Crystal, Symmetry, Functional, Remark, Bulk elastic modulus [GPa]
Cu1 Ga1 Hg2 S3 Se1, P1, DFT (PBEsol), -, 68
Al1 Ga5 P3 Sb3, P3m1, PET-MAD-S 1.6 (machine-learned potential), -, 62
Cu1 Mo3, P2/m, DFT (PBEsol), -, 245
Hf3 S1 Se5, P31m, rVV10, -, 36
Al3 In3 N1 P5, P3m1, DFT (PBEsol), -, 82
Cu1 In1 N1 Sc2, P4/mmm, MACE-MPA-0 (machine-learned potential), -, 84
Co1 F6 Rb1, R-3m, DFT (PBEsol), -, 16
Ag1 Cd1 Y2, P4/mmm, HSE06 hybrid DFT, -, 62
Cu3 Se3 Ta1 Te1, R3m, PET-OMAD-S+D3(BJ) (machine-learned potential), -, 44
ordered K0.75Rb0.25ClF, Amm2, SevenNet-l3i5 (machine-learned potential), -, 16
Y2S2Te, P-3m1, MACE-MPA-0 (machine-learned potential), -, 62
Ag3 Cu1, P-6m2, EAM (force field), -, 109
SrMg6InGa, P4mm, PET-OMat-S (machine-learned potential), -, 35
ordered Hf0.5Zr0.5Mn2, F-43m, HSE06 hybrid DFT, doubtful, 70
Au1 Co3 Fe1 Ti1, R3m, EAM (force field), -, 176
Ag3 Te2, P4mm, SevenNet-0 (machine-learned potential), -, 43